Calculated properties

an O vacancy near the interface of amorphous La2O3 on amorphous SiO2, 4.6 Å into the amorphous SiO2 from interface 2, at a site bonded to 2 Si
functional: TASK
remark: one site in one model; a metastable level in HSE06; the same calculation in HSE06 missed its lab check
0/-1 trap level above the valence band edge of amorphous La$_2$O$_3$: 4.51 eV
-1/-2 trap level above the valence band edge of amorphous La$_2$O$_3$: 4.21 eV